First-principles data

Task: estimate the RPBE//r2SCAN+rVV10 result for the removal of one surface atom as NH3(g) on β-Si3N4(0001) with 6.0 OH and 6.0 NH per nm², after adsorbing 5.3 HCl per nm² (1.50 nm² cell) (remark: not checked against measurements; a rebuilt layer, which a real surface needn't reach; an upper bound; the starting surface has a lower form).
Answer: removal energy (at the easiest site found, with any ligands taken from the surface) 1.70 eV

Task: estimate the r2SCAN+rVV10 result for the reaction Ge2H6(g) → Ge2H5* + H* (dissociative adsorption) at two top atoms that face each other across a trough (bare Si and bare Si) on otherwise H-terminated Si(110) (1.25 nm² cell).
Answer: zero-point correction to the activation barrier (from the adsorbed state) -0.02 eV, zero-point correction to the transition-state energy (relative to the separated reactants) -0.01 eV, zero-point correction to the adsorption energy before reaction 0.02 eV and zero-point correction to the reaction energy (from the separated reactants to the product) 0.05 eV

Task: estimate the HSE06 result for N substituting for O near the a-Al₂O₃/a-InGaZn₄O₇ interface (0.0 Å into the amorphous Al2O3 from interface 1, at a site bonded to 2 Al + 2 Zn) (remark: one site in one model; includes a wider rearrangement of the stack; not converged with the cell's size; this method missed its lab check).
Answer: transition level above valence band of amorphous InGaZn4O7 (+2/+1) 1.60 eV, transition level below conduction band of amorphous InGaZn4O7 (+2/+1) 0.87 eV, transition level above valence band of amorphous Al2O3 (+2/+1) 1.45 eV and transition level below conduction band of amorphous Al2O3 (+2/+1) 3.98 eV

Task: estimate the LAK on r2SCAN geometries result for an O atom (bonded to 1 Ga and 3 Zn; to 1 Ga and 2 Zn without the defect; 2.75 Å from the defect) at interstitial H (charge -1; as H on metal; nearest metals Zn at 1.6 Å, Ga at 1.8 Å, Ga at 2.6 Å, Ga at 3.2 Å and In at 3.2 Å) in non-crystalline In–Ga–Zn oxide with [In]:[Ga]:[Zn] = 1:2:1 (remark: such values missed their lab check; a learned potential made the glass; usually not the lowest form at this charge; includes a lasting rearrangement of the glass).
Answer: quadrupole coupling C_Q of ¹⁷O -3.32 MHz

Task: estimate the rev-vdW-DF2 result for gaseous Co(C10H16)(C5Me5) (C10H16 has SMILES CC1=C(C)C(C)C(C)=C1C) (from the crystal with space group Pbca, 8 formula units per primitive cell, hypothetical packing copied from the Rh analogue).
Answer: dipole moment 0.68 D and mean Co-C bond length 2.034 Å

Q: What does RPBE on r2SCAN geometries give for interstitial La in amorphous W₆₄B₂₀N₁₆ (relaxed from the largest voids, mean over sites) (remark: not checked against measurements; a learned potential made the glass)?
A: The solution energy (against bulk La) is 0.43 eV.

Task: estimate the PBEsol ΔSCF on HSE06+D3(BJ) geometries result for a Hf atom (bonded to 1 F at 1.91 Å and 6 O at 2.00 to 2.70 Å; bonded to the added F; 3.2 Å into the amorphous HfO2 from the interface) at an O dangling bond (backed by one Hf) with F in place of the O (charge 0; 1.5 Å into the amorphous HfO2 from the interface) in a stack of monolayer WS₂ capped with amorphous HfO₂ (remark: atoms' shifts narrowly missed their lab check; one small model of the interface; the frozen core made Hf's shifts 21% too large in test molecules).
Answer: core-level Hf 4f binding-energy shift (relative to the same atom without the defect) 0.31 eV, initial-state part of the Hf 4f shift (relative to the same atom without the defect) 0.26 eV and final-state (screening) part of the Hf 4f shift (relative to the same atom without the defect) 0.05 eV

Q: What does r2SCAN give for Al_Sc–Va_Sc in cubic scandium sesquioxide (in the lowest form on its migration path) (remark: a rival form or path lies close; the pair may not be bound; not checked against measurements)?
A: The lowest principal value of the elastic dipole (positive if it expands the crystal) (charge -3, Fermi level at the valence band top) is 0.1 eV, the middle principal value of the elastic dipole (positive if it expands the crystal) (charge -3, Fermi level at the valence band top) is 1.3 eV and the highest principal value of the elastic dipole (positive if it expands the crystal) (charge -3, Fermi level at the valence band top) is 6.2 eV.